Compound & Case & Theory & Remark & ΔE_rxn (electronic) [eV] & Gibbs free energy change at 200 °C for gaseous reactants and products each at 1 bar [eV] & Gibbs free energy change at 300 °C for gaseous reactants and products each at 1 bar [eV] & Gibbs free energy change at 400 °C for gaseous reactants and products each at 1 bar [eV] \\
\hline
the reaction PtF6(g) + 3 SiH(CH3)3(g) → Pt(s) + 3 SiF(CH3)3(g) + 3 HF(g) & - & RPBE//rev-vdW-DF2 & this method missed its lab check, putting depositions too far uphill & -12.30 & -13.42 & -13.69 & -13.95 \\
the reaction Ni(acac)2(g) → Ni(s) + 5/2 C2H4(g) + 4 CO(g) + CH4(g) & acac: acetylacetonate & RPBE//rev-vdW-DF2 & this method missed its lab check, putting depositions too far uphill & 4.08 & -1.37 & -2.39 & -3.40 \\
the reaction 21/2 [AlH(CH3)2]2(g) + 9/4 [CuCl]4(g) → Cu9Al4(s) + 8 Al(CH3)3(g) + 9 Al(CH3)2Cl(g) + 21/2 H2(g) & - & RPBE//rev-vdW-DF2 & this method missed its lab check, putting depositions too far uphill & -6.82 & -17.37 & -19.40 & -21.42 \\
the reaction WOCl4(g) + 1/2 (CH3)2NNH2(g) → W(s) + CO(g) + 1/2 N2(g) + 4 HCl(g) & - & rev-vdW-DF2 & this method missed its lab check, putting depositions too far uphill & 3.23 & 0.08 & -0.48 & -1.03 \\
reaction 1/2 Ni(s) + CH3CH2I(g) → 1/2 NiI2(s) + 3/4 C(s) + 5/4 CH4(g) & - & rev-vdW-DF2 & not checked against measurements & -1.06 & -1.09 & -1.09 & -1.08 \\
reaction Ru(Me-amd)2(CO)2(g) + Al(CH3CH(CH2)CH3)3(g) → RuAl(s) + 3 CH3C(CH2)CH3(g) + 4/3 CH3CCH(g) + 4 HCN(g) + 2 CO(g) + 35/6 H2(g) & Me-amd: N,N'-dimethylacetamidinate & r2SCAN+rVV10//rev-vdW-DF2 & this method missed its lab check, putting depositions too far uphill & 13.58 & 1.95 & -0.08 & -2.11 \\
reaction TaBr5(g) + H2(g) + NH3(g) → TaN(s) + 5 HBr(g) & - & r2SCAN+rVV10//rev-vdW-DF2 & this method missed its lab check, putting depositions too far uphill & 2.29 & 0.74 & 0.49 & 0.25 \\
reaction Ni(iPr-amd)2(g) + 1/3 Si3H8(g) → NiSi(s) + 2 CH3CH(CH3)NCHCH3(g) + 4/3 CH3CCH(g) + 2 HCN(g) + 11/3 H2(g) & iPr-amd: N,N'-diisopropylacetamidinate & optB88-vdW//rev-vdW-DF2 & this method missed its lab check, putting depositions too far uphill & 5.73 & -0.82 & -1.97 & -3.12 \\
the reaction ZrBr4(g) + 13/6 [AlCl3]2(g) + 13/2 H2(g) → ZrAl3(s) + 4/3 AlBr3(g) + 13 HCl(g) & - & r2SCAN+rVV10//rev-vdW-DF2 & this method missed its lab check, putting depositions too far uphill & 16.25 & 12.90 & 12.22 & 11.55 \\
reaction 31 Ni(CH2CHCH2)2(g) + 6 Si2Cl6(g) + 18 H2(g) → Ni31Si12(s) + 31 CH3CHCH2(g) + 31 CH2CCH2(g) + 36 HCl(g) & - & rev-vdW-DF2 & this method missed its lab check, putting depositions too far uphill & 12.30 & -25.01 & -32.36 & -39.60 \\
reaction Cu(hfac)(cod)(g) + 2 Al(CH3CH(CH2)CH3)3(g) → CuAl2(s) + cod(g) + 3/5 CF2CCHCCF(g) + 11/10 CH3CH(CH3)CH3(g) + 49/10 CH3C(CH2)CH3(g) + 2 CO(g) + 21/5 HF(g) & cod: 1,5-cyclooctadiene, hfac: hexafluoroacetylacetonate & rev-vdW-DF2 & this method missed its lab check, putting depositions too far uphill & 5.45 & -3.45 & -5.16 & -6.86 \\
reaction Cu(P(CH3)3)Cp(g) + 1/2 O2(g) + NH3(g) → Cu(s) + CpH(g) + P(CH3)3(g) + 1/2 N2(g) + H2O(g) & - & optB88-vdW//rev-vdW-DF2 & this method missed its lab check, putting depositions too far uphill & -1.99 & -2.71 & -2.84 & -2.96 \\